DFT results

compound & space group & case & theory & r²SCAN adsorption energy E_ads of molecularly adsorbed NH3 [eV] \\
\hline
LaMgGa & P-62m & (11-21) surface & r2SCAN meta-GGA & -0.86 \\
Cu4SrSi & Cmmm & (110) surface plane & r2SCAN meta-GGA & -0.66 \\
Sc6As2S & P-62m & (10-10) surface plane & r2SCAN meta-GGA & -0.99 \\
InTi3N2 & P63/mmc & (0001) surface & r2SCAN meta-GGA & -0.53 \\